Calculated properties

formula, space group, theory, result
cubic F6 Na1 Os1, Fm-3m, r2SCAN shifted to the HSE06 gap, "E_onset (direct absorption, α = 10/μm) 3.87 eV; direct optical absorption coefficient α at λ = 589 nm 0.00 per μm; maximum theoretical PV efficiency for a 0.5-micrometer-thick absorber (direct absorption only) 0.2 %"
orthorhombic Al5 La6 Mg1, Cmmm, r2SCAN, ΔE_f -0.34 eV atom⁻¹
monoclinic Al3 Ga2 Sc2, C2/m, r2SCAN, d_NN(Ga–Ga) 2.43 Å; shortest Ga–Al distance 2.57 Å; shortest Sc–Ga distance 2.80 Å
hexagonal N3 Y4 Zn1, P6_3/mmc, r2SCAN, mean atomic volume 17.2 Å³ per atom